{"compound": "hexagonal Eu5CuPb3", "space_group": "P6_3/mcm", "method": "PBE+U", "formation energy per atom [eV atom⁻¹]": -0.4}
{"compound": "hexagonal AgIn", "space_group": "P-6m2", "system": "(0001) biaxial strain, ε = +4.5%", "method": "r2SCAN+rVV10", "mean atomic volume [Å³ per atom]": 21}
{"compound": "rhombohedral RhCo", "space_group": "R-3m", "method": "optB86b-vdW", "remark": "doubtful: it includes the strain energy of another functional's geometry", "formation energy per atom [eV atom⁻¹]": 0.1}
{"compound": "shandite Co3In2S2", "system": "sheared by +0.75% between the [0001] and [11-20] axes", "method": "PBEsol", "avg. NN distance rNN [Å]": 2.283, "shortest bond length from In to its first coordination sphere [Å]": 2.620, "maximum first-shell bond length around indium [Å]": 2.702}
{"compound": "copper tungsten sulfide", "system": "freestanding sheet, both in-plane lattice constants changed by +4%", "method": "r²SCAN", "remark": "without LO-TO splitting", "highest-frequency Γ mode without LO–TO splitting [cm-1]": 458}
{"compound": "trigonal Fe3Co2Ni", "space_group": "P-3m1", "method": "vdW-DF-cx", "average DOS within approximately ±0.2 eV of the Fermi level [states/eV per atom]": 1.245, "spin polarisation of the electronic states near the Fermi level [%]": -76.61, "largest atomic spin magnetic moment [Bohr magnetons]": 2.791}
{"compound": "hexagonal Na6SbBi", "space_group": "P-6m2", "system": "under uniaxial strain of +0.5% in the [1-100] direction", "method": "PET-MAD-S 1.6 (machine-learned potential)", "lowest zone-centre optic mode frequency (negative when imaginary) [cm-1]": 34.99}
{"compound": "monoclinic HgBe5Te6", "space_group": "Cm", "method": "PBEsol", "bulk modulus B0 [GPa]": 57}
{"compound": "Cs2PbSnBr6", "space_group": "P4/mmm", "system": "+3.6% uniaxial strain along [100]", "method": "PBE0", "computed electronic band gap [eV]": 2.4}
{"compound": "Bi4AsO4I", "space_group": "C2/m", "method": "SevenNet-0 (machine-learned potential)", "mean atomic volume [Å³ per atom]": 21}
{"compound": "orthorhombic MgMnB3O7", "space_group": "Cmme", "method": "PBE+U", "magnetic moment [μ_B/atom]": 0.3}
{"compound": "rhombohedral Cd2LaSbO6", "space_group": "R-3", "method": "PBEsol", "formation energy per atom [eV atom⁻¹]": -1.9}
{"compound": "orthorhombic Mn2Fe5Co", "space_group": "Amm2", "method": "MEAM (force field)", "mean atomic volume [Å³ per atom]": 12}
{"compound": "tetragonal TiRh", "space_group": "P4/nmm", "method": "optB88-vdW", "average DOS within approximately ±0.2 eV of the Fermi level [states/eV per atom]": 1.121, "⟨vF⟩ [10⁵ m/s]": 3.091}
{"compound": "orthorhombic TiVSi4", "space_group": "Amm2", "method": "revTPSS", "remark": "doubtful: it includes the strain energy of another functional's geometry", "formation energy per atom [eV atom⁻¹]": -0.6}
{"compound": "cubic ordered AlSb0.25As0.75", "space_group": "P-43m", "method": "PET-OMAD-S (machine-learned potential)", "formation energy per atom [eV atom⁻¹]": -0.3}